Simulation summary

Crystal & Method & Remark & Result \\
\hline
reaction TiF* → Ti* + F* on Si/Ti-terminated C54-TiSi2(131) (axes a < b < c) & rev-vdW-DF2 & - & Ti-F bond length in the transition state (breaking bond) 3.61 Å; imaginary frequency of the transition state (magnitude, rigid slab) 16 cm^-1; net adsorbate charge at the transition state from Bader analysis 0.19 e; zero-point vibrational energy correction to the forward reaction barrier -0.02 eV \\
reaction TiF4* + Al* → TiF3* + AlF* on Al-terminated γ-TiAl(110) & rev-vdW-DF2 & the saddle is only one stage's, and another may be higher; DFT didn't follow the whole path & Ti-F bond length in the transition state (breaking bond) 1.97 Å; forming F-Al bond distance at the TS 2.32 Å; imaginary frequency of the transition state (magnitude, rigid slab) 139 cm^-1; net adsorbate charge at the transition state from Bader analysis -2.24 e; zero-point vibrational energy correction to the forward reaction barrier -0.02 eV \\
TiF4 + H → TiF3 + HF reaction with all species adsorbed on N/Ti-terminated TiN(100) & rev-vdW-DF2 & freeing the products takes more than this barrier; a reactant or product has no intact minimum & Ti-F bond length in the transition state (breaking bond) 3.72 Å; forming F-H bond distance at the TS 0.99 Å; imaginary frequency of the transition state (magnitude, rigid slab) 67 cm^-1; net adsorbate charge at the transition state from Bader analysis -0.46 e; zero-point vibrational energy correction to the forward reaction barrier 0.08 eV \\